DFT results

crystal; space group; system; method; volume [Å³/atom]
NiHf₆Ge₂; P6̄2m, hexagonal; [0001] axis strained uniaxially by -1%; r2SCAN; 18.9